DFT-HSE06 run on LiNaAlGaS4 (space group I-4) (remark: doubtful: two programs disagree under PBEsol) finished: mean distance from Ga to its 4 nearest neighbours = 2.294 Å
DFT-r2SCAN run on Ga3AlBa2O8 (space group P1) finished: mean distance from Ga to its 4 nearest neighbours = 1.837 Å